Computed values

## interstitial oxygen near the interface between HfO2 and Ge(001), 0.5 Å into the Ge from interface 1, the upper (001) face of Ge against HfO2, bonded to 2 Ge at charge +2, bonded to 1 Ge + 1 Hf at charge -2
HSE06 results
remark: one site in one model; one charge is only metastable; includes a wider rearrangement of the stack; not converged with the cell's size; this method missed its lab check; includes rebonding
mass-weighted structural difference between the equilibrium geometries in charge states +1 and 0: 6.1 amu^½ Å

## diamond cubic Si (space group Fd-3m), Al on Si's site next to interstitial O, net spin 0 μB at charge +1 and 1 μB at charge 0
r2SCAN results
remark: one charge is never the lowest (negative U); one charge would lose its carrier to a band
generalised configuration coordinate offset ΔQ between the +1 and 0 charge states: 6.86 amu^½ Å
largest single-atom relaxation between charge states +1 and 0: 0.69 Å

## sapphire (alumina), interstitial Pt atom, total spin moment of 0 μB in the +2 charge state and 1 μB in the +1 charge state
DD-r2SCAN results
generalised configuration coordinate offset ΔQ between the +2 and +1 charge states: 6.50 amu^½ Å
largest single-atom relaxation between charge states +2 and +1: 0.40 Å

## β-silicon nitride, complex of a Ti-on-Si substitution and a Mg-on-Si substitution, total spin moment of 0 μB in the -2 charge state and 1 μB in the -3 charge state
HISS results
remark: the pair isn't bound at some charges
generalised configuration coordinate offset ΔQ between the -2 and -3 charge states: 0.96 amu^½ Å
largest single-atom relaxation between charge states -2 and -3: 0.10 Å